HSE06 run on tetragonal Pd3Au (space group No. 139), (100)-oriented surface, 3.9 Å slab finished: WF = 5.12 eV
EV93 run on monoclinic Sc6SiS5 (space group No. 12), (010)-oriented surface, 16.5 Å slab finished: WF = 2.51 eV